1. rutile germanium dioxide (P4₂/mnm), N(O)-N(O) complex, charge -1, spin 1/2, about C1 symmetry: HSE06 net spin on all the Ge atoms -0.02 electrons, net spin on all the N atoms 0.93 electrons, net spin on all the O atoms 0.09 electrons